Calculated properties

Be$_2$(AsO$_4$)(OH)·2H$_2$O in #14
functional: r2SCAN+rVV10
remark: without LO-TO splitting
highest optical phonon frequency at Γ: 3762 cm^-1

Ca$_4$MgS$_5$ in #71
functional: r²SCAN
wavenumber of the most intense infrared band: 219 cm^-1
integrated IR intensity (strongest peak): 1121 km/mol
summed IR intensity ΣI_IR: 4763 km/mol
highest LO frequency of the IR-active modes: 367 cm^-1